- TlGaZrCl6 (P-31c): r²SCAN+rVV10 number of electrons in occupied 6s states per Tl atom 2.0, occupied Tl 6s band center relative to the valence band maximum -3.36 eV, number of electrons in occupied 6p states per Tl atom 0.7, number of electrons in occupied 4s states per Ga atom 1.9, occupied Ga 4s band center relative to the valence band maximum -2.31 eV, number of electrons in occupied 4p states per Ga atom 0.8